| Compound | Symmetry | Functional | Bulk modulus B [GPa] |
|---|---|---|---|
| NaBaIn3P4 | P-43m | PBE+D4 | 43 |